Calculated properties

With r²SCAN+rVV10, we obtain for few-layer MoS2 (N = 3) with an AbA-BcB-CaC stacking pattern (stacking listed bottom to top, anions in uppercase, under an out-of-plane electric field D/ε0, positive pointing up, fixed atomic positions, step = top minus bottom vacuum potential, excluding the drop of the applied field itself) (remark: not checked against measurements) an electrostatic potential step Δφ at -2 V/nm of -3189.9 mV, an electrostatic potential step Δφ at -1 V/nm of -1649.9 mV, an electrostatic potential step Δφ at -0.4 V/nm of -726.1 mV, an electrostatic potential step Δφ at 0 V/nm of -110.2 mV, an electrostatic potential step Δφ at 0.4 V/nm of 505.6 mV and an electrostatic potential step Δφ at 1 V/nm of 1429.3 mV. With rev-vdW-DF2, we obtain for a 3-layer stack of InSe in AbbA BccB AbbA stacking (stacking listed bottom to top, anions in uppercase, under an out-of-plane electric field D/ε0, positive pointing up, fixed atomic positions, step = top minus bottom vacuum potential, excluding the drop of the applied field itself) (remark: not checked against measurements) an electrostatic potential step Δφ at -2 V/nm of -4482.0 mV, an electrostatic potential step Δφ at -1 V/nm of -2240.1 mV, an electrostatic potential step Δφ at -0.4 V/nm of -896.0 mV, an electrostatic potential step Δφ at 0 V/nm of 0.0 mV, an electrostatic potential step Δφ at 0.4 V/nm of 896.0 mV and an electrostatic potential step Δφ at 1 V/nm of 2240.0 mV. With rev-vdW-DF2, we obtain for a parallel bilayer of WS2 on MoS2 in AbA CaC stacking (sites lettered from the bottom, anions in capitals, strained to a common lattice, in an applied vertical field D/ε0, positive upward, atoms held fixed, steps are vacuum above minus below, without the applied field's own drop) (remark: not checked against measurements) an electrostatic potential step Δφ at -2 V/nm of -1982.7 mV, an electrostatic potential step Δφ at -1 V/nm of -942.3 mV, an electrostatic potential step Δφ at -0.4 V/nm of -318.2 mV, an electrostatic potential step Δφ at 0 V/nm of 97.9 mV, an electrostatic potential step Δφ at 0.4 V/nm of 514.1 mV and an electrostatic potential step Δφ at 1 V/nm of 1138.3 mV. Calculations on a bilayer of WSSe (S-W-Se from the bottom) on WSSe (Se-W-S from the bottom) in AbA BcB stacking (sites lettered from the bottom, anions in capitals, in an applied vertical field D/ε0, positive upward, atoms held fixed, steps are vacuum above minus below, without the applied field's own drop) with rev-vdW-DF2 (remark: not checked against measurements) yield an electrostatic potential step Δφ at -2 V/nm of -2249.1 mV, an electrostatic potential step Δφ at -1 V/nm of -1160.8 mV, an electrostatic potential step Δφ at -0.4 V/nm of -508.1 mV, an electrostatic potential step Δφ at 0 V/nm of -72.9 mV, an electrostatic potential step Δφ at 0.4 V/nm of 362.2 mV and an electrostatic potential step Δφ at 1 V/nm of 1014.9 mV. With HSE06 on r²SCAN+rVV10 geometries, we obtain for an α-In2Se3-type monolayer of In2Se3 in its polar form (the polar form is taken with its fourfold metal below and sixfold above, in an applied vertical field D/ε0, positive upward, atoms held fixed, steps are vacuum above minus below, without the applied field's own drop) (remark: not checked against measurements) an electrostatic potential step Δφ at -2 V/nm of -3063.8 mV, an electrostatic potential step Δφ at 0 V/nm of -1395.9 mV and an electrostatic potential step Δφ at 2 V/nm of 272.3 mV. With HSE06 on r²SCAN+rVV10 geometries, we obtain for 4-layer WS2 with AbA BcB CaC AbA stacking (stacking listed bottom to top, anions in uppercase, under an out-of-plane electric field D/ε0, positive pointing up, fixed atomic positions, step = top minus bottom vacuum potential, excluding the drop of the applied field itself) (remark: not checked against measurements) an electrostatic potential step Δφ at -2 V/nm of -4181.2 mV, an electrostatic potential step Δφ at 0 V/nm of -145.4 mV and an electrostatic potential step Δφ at 2 V/nm of 3889.8 mV.